Calculated properties

Crystal & Symmetry & Case & Method & Result \\
\hline
Na$_6$Ge$_2$S$_7$ & No. 15 & (010) surface & r2SCAN meta-GGA & surface energy per unit area 0.33 J m-2 \\
TaNbCo intermetallic & No. 69 & - & r2SCAN meta-GGA & compression modulus 223 GPa \\
calcium titanium oxide Ca$_6$TiO$_8$ & No. 225 & - & r2SCAN meta-GGA & average volume per atom 13.9 Å³ per atom \\
bcc Ca & - & - & isotropic Eliashberg theory in r2SCAN & T$_c$ (isotropic Migdal–Eliashberg) 0.0 K \\
(CH3NH3)2HgBr4 & Cmce & - & HSE06+D3 & magnetic moment per atom 0.00 μB/atom \\
HgAg$_2$SiSeS$_3$ & No. 8 & - & r2SCANh & theoretical energy band gap 1.31 eV \\
Ir2HfSi & Cmcm & - & r2SCAN meta-GGA & ΔE$_f$ -1.00 eV per atom \\
ordered Cd$_{0.5}$Zn$_{0.5}$Se & No. 115 & - & r2SCAN meta-GGA & shear modulus 21 GPa; E-modulus 56 GPa \\
yttrium aluminum oxide Y$_4$Al$_2$O & No. 139 & - & phonons alone in r2SCAN, at 300 K & electron mean free path λ at 300 K (r2SCAN, with any SOC correction) 6.5 nm; resistivity due to phonon scattering at 300 K, calculated with the r2SCAN functional and any correction for spin-orbit interaction 112.09 μΩ cm \\
Sr2Au3In4 & P-62m & - & r2SCAN meta-GGA & bandwidth of hyperbolic dispersion 0.00 eV; chroma √(a*² + b*²) 3; lightness index L* 81; CIE a* -1; b* -2; minimum plasma frequency over polarization directions 2.04 eV \\
titanium tin oxide Ti$_5$Sn$_3$O & No. 193 & wavelength: 633, thickness: 10 & PBEsol, from the optical spectrum & plasma frequency of the conduction electrons 2.42 eV \\
mitrofanovite Pt$_3$Te$_4$ & - & - & Eliashberg theory (on r2SCAN's linear response, with PBEsol's spin-orbit correction) & r2SCAN electronic specific heat coefficient γ, including any spin-orbit correction 7.06 mJ/(mol K²); anisotropic Eliashberg Tc with the r2SCAN functional (incl. SOC correction, if any) 0.0 K; electron-phonon coupling parameter λ$_{el}$-ph 0.31; T$_c$ (isotropic Migdal–Eliashberg) 0.0 K; electron–phonon coupling constant times mean square phonon energy (r2SCAN, including any spin–orbit correction) 52 meV²; r2SCAN logarithmically averaged phonon energy ħω_log, with the spin-orbit coupling correction if any 10.0 meV \\